Computed values

formula, space group, system, expt., method, remark, result
MoW4Nb, P3m1, "(11-20) surface, 6.7 Å thick layer", -, r²SCAN, -, work function 4.78 eV
ordered In3Ga6As1.5Sb6.5Bi, P31m, middle one of the dopant pairs, -, sX-LDA, -, computed gap between filled and empty levels 0.000 eV
YB, R-3m, "Ga substituting for B, 1 in 14", -, r²SCAN+SOC, doubtful: it includes the strain energy of another functional's geometry, substitution energy 0.60 eV
Ag4LaCaSi4, P4/mmm, "substitutional germanium on the silicon site (site 1 of 2), 1 in every 16 substituted", -, PBEsol, -, density of states within about 0.4 eV of the Fermi level 0.277 states/eV per atom
ZrSnTeS3, -, sheet, -, MACE-MPA-0 (machine-learned potential), doubtful: the cell and its end members may not have kept one structure, energy of mixing from ZrSnTe4 and ZrSnS4 as such sheets -2.880 meV/atom
silicon carbide (SiC), Amm2, "(010) surface, 6.3 Å thick layer", "bulk SiC (4H, P63mc): band gap = 3.23 eV (300 K)", r²SCAN+rVV10, -, computed band gap 0.00 eV
Zn9Ni2Hf3, Immm, "(001) surface, 10.9 Å thick layer", -, r²SCAN, -, density of states within about 0.2 eV of the Fermi level 0.564 states/eV per atom
Sc6In2N, Fm-3m, "neutral In interstitial, 36-atom cell, from the pure elements", -, MACE-MPA-0 (machine-learned potential), -, defect formation energy 2.59 eV
PdCaSi, P21/c, "substitutional indium on the palladium site, 1 in every 8 substituted", -, PET-OMat-S (machine-learned potential), -, substitution energy 1.76 eV
Pt4MgCa2Ge3, C222, "neutral vacancy on the platinum sublattice (site 2 of 3), 30 atoms per supercell, pure elements as reference", -, r²SCAN+D3(BJ), -, defect formation energy 1.38 eV
Al2B2P3As, P3m1, -, -, PET-MAD-S 1.6 (machine-learned potential), -, elastic constant C44 55.06 GPa; Poisson's ratio (Hill average) 0.229; Vickers hardness (empirical estimate) 10.22 GPa; longitudinal speed of sound in a polycrystal 7.894 km/s; transverse speed of sound in a polycrystal 4.683 km/s; elastic Debye temperature 608.0 K
V3N2, R-3c, "neutral nitrogen interstitial, in the vanadium-rich limit, using a cell of 40 atoms", -, HSE06, doubtful: it includes the strain energy of another functional's geometry, defect formation energy 2.39 eV
CdBa2Te3, Pnma, "neutral vacancy on the cadmium sublattice, supercell of 48 atoms", -, PBEsol, "doubtful: the moment doesn't fit the electron count, so bands are partly filled on this k-mesh", net spin moment of the cell 0.971 μB; largest spin moment on one atom 0.277 μB
SnAu2Sb, R-3m, -, -, r²SCAN+SOC, doubtful: it includes the strain energy of another functional's geometry, energy of formation -0.05 eV/atom
Sr3Mg2, P4/mbm, -, -, AM05, -, density of states within about 0.4 eV of the Fermi level 1.045 states/eV per atom
Al5Ni2Zr, I4/mmm, "(100) surface, 8.0 Å thick layer", -, HSE06, -, computed band gap 0.00 eV